Simulation summary

Task: estimate the transition-state theory on ωB97M-V//r2SCAN+rVV10 result for tetrakis(dimethylamido)molybdenum adsorbed on non-crystalline HfO2 with 6.7 surface OH groups per square nanometer (1.19 nm² cell, gas at 10 Pa) (remark: not checked against measurements; a structure isn't fully relaxed; one patch of a glass that a learned potential made).
Answer: log10 of the equilibrium fractional coverage by the intact molecule, ignoring reactions (250 °C) -4.3

Q: What does transition-state theory on optB88-vdW//r2SCAN+rVV10 give for tricarbonyl(cycloheptatriene)molybdenum adsorbed on a full inhibitor layer of acetic acid (bound by AcOH → C2H3O* + O* + ½ H2; 3.9 per nm²), less one molecule per cell, on bare molybdenum(110) (1.54 nm² cell, gas at 10 Pa) (remark: not checked against measurements; with estimated vibrations)?
A: The log10 of the equilibrium fractional coverage by the intact molecule, ignoring reactions (250 °C) is -2.0.

Task: estimate the transition-state theory on r2SCAN+rVV10 result for Mo(CO)6 adsorbed on a full inhibitor layer of pyrrole (bound by pyrrole → C4H4N* + ½ H2; 3.9 per nm²) on bare TiN(100) slab (1.78 nm² cell, gas at 10 Pa) (remark: not checked against measurements; the inhibitors move aside, over an unknown barrier; with estimated vibrations).
Answer: log10 of the equilibrium fractional coverage by the intact molecule, ignoring reactions (250 °C) -8.3

Task: estimate the transition-state theory on r2SCAN+rVV10 result for tricarbonyl(trimethylenemethane)ruthenium adsorbed on a full inhibitor layer of 2,2,6,6-tetramethyl-3,5-heptanedione (enol) (bound by Hthd → C11H19O2* + ½ H2; 1.3 per nm²) on bare copper(111) (1.48 nm² cell, gas at 10 Pa) (remark: not checked against measurements; the inhibitors move aside, over an unknown barrier; with estimated vibrations).
Answer: log10 of the equilibrium fractional coverage by the intact molecule, ignoring reactions (250 °C) -7.2

Q: What does transition-state theory on rev-vdW-DF2//r2SCAN+rVV10 give for H2 adsorbed on wurtzite CoO(0001) with 5.7 bridging OH per nm² (a model of cobalt's native oxide), carrying the product of O-H* + Mo(NMe2)4 → O-Mo(NMe2)3* + HNMe2 (1.40 nm² cell, gas at 10 Pa) (remark: not checked against measurements; the precursor's own reaction is doubtful; the reference surface relaxed to a lower form; this method nearly closes the oxide's gap)?
A: The log10 of the equilibrium fractional coverage by the intact molecule, ignoring reactions (250 °C) is -8.2.

Q: What does transition-state theory on rev-vdW-DF2//r2SCAN+rVV10 give for bis(cyclopentadienyl)dihydridomolybdenum adsorbed on a full inhibitor layer of aniline (bound by aniline → C6H6N* + ½ H2; 2.7 per nm²), less one molecule per cell, on bare tungsten(110) (1.48 nm² cell, gas at 10 Pa) (remark: not checked against measurements; with estimated vibrations)?
A: The log10 of the equilibrium fractional coverage by the intact molecule, ignoring reactions (250 °C) is 0.0.

Q: What does transition-state theory on ωB97M-V//r2SCAN+rVV10 give for H2O adsorbed on a full inhibitor layer of butanoic acid (bound by nPrCOOH + NH2* → C4H7O2* + NH3; 4.3 per nm²) on a-Si3N4 with 4.3 NH2/nm² and 4.3 NH/nm² (1.16 nm² cell, gas at 10 Pa) (remark: r2SCAN+rVV10 missed its lab check on layers' densities and losses; one patch of a glass that a learned potential made; the slab has a lower form)?
A: The log10 of the equilibrium fractional coverage by the intact molecule, ignoring reactions (250 °C) is -6.2.

Q: What does transition-state theory on ωB97M-V//r2SCAN+rVV10 give for tetrakis(dimethylamido)hafnium adsorbed on a full inhibitor layer of (dimethylamino)trimethylsilane (bound by SiMe3(NMe2) + H* → SiC3H9* + C2H7N; 2.5 per nm²) on a-Si2N2O with NH2, OH and NH surface densities of 1.7, 3.4 and 3.4 nm⁻² (1.18 nm² cell, gas at 10 Pa) (remark: not checked against measurements; one patch of a glass that a learned potential made; the slab has a lower form; with estimated vibrations)?
A: The log10 of the equilibrium fractional coverage by the intact molecule, ignoring reactions (250 °C) is -8.0.

Q: What does transition-state theory on r2SCAN+rVV10 give for H2 adsorbed on amorphous MoO3 with 4.1 OH·nm⁻² representing the native oxide on molybdenum, following the surface reaction O-H* + MoF6 → O-MoF5* + HF (1.46 nm² cell, gas at 10 Pa) (remark: not checked against measurements; one patch of a glass that a learned potential made; the precursor's own reaction is doubtful)?
A: The log10 of the equilibrium fractional coverage by the intact molecule, ignoring reactions (250 °C) is -7.4.

Q: What does transition-state theory on r2SCAN+rVV10 give for HfCl4 adsorbed on a full inhibitor layer of ethanol (bound by EtOH → C2H5O* + ½ H2; 7.8 per nm²), less one molecule per cell, on bare cubic TaN(100), distorted (1.54 nm² cell, gas at 10 Pa) (remark: not checked against measurements; its electronic state is in doubt; the adsorbed precursor has a lower state, perhaps behind a barrier; the ideal slab's distortion is peculiar to this cell; with estimated vibrations)?
A: The log10 of the equilibrium fractional coverage by the intact molecule, ignoring reactions (250 °C) is -9.6.

Task: estimate the transition-state theory on rev-vdW-DF2//r2SCAN+rVV10 result for MoO2Cl2 adsorbed on a full inhibitor layer of aniline (bound by aniline + OH* → C6H6N* + H2O; 3.3 per nm²) on hydroxylated hexagonal La2O3(0001), with 10.0 OH per nm² (1.20 nm² cell, gas at 10 Pa) (remark: not checked against measurements; the slab has a lower form; the surface has many forms, and lower ones may exist; with estimated vibrations).
Answer: log10 of the equilibrium fractional coverage by the intact molecule, ignoring reactions (400 °C) -8.5

Task: estimate the transition-state theory on rev-vdW-DF2//r2SCAN+rVV10 result for H2 adsorbed on Cu2O(100) with 5.6 bridging OH per nm² (a model of copper's native oxide), carrying the product of O-H* + Ru(EtCp)(dmpd) → O-Ru(EtCp)* + Hdmpd (1.43 nm² cell, gas at 10 Pa) (remark: not checked against measurements; the precursor's own reaction is doubtful).
Answer: log10 of the equilibrium fractional coverage by the intact molecule, ignoring reactions (250 °C) -7.9